Computed values

| Formula | Space group | Functional | Remark | Magnetic moment [μB/atom] |
|---|---|---|---|---|
| Ba8Sr8Ca7GdBiMo7O48 | P1 | r2SCAN | the magnetic order is undecided | 0.09 |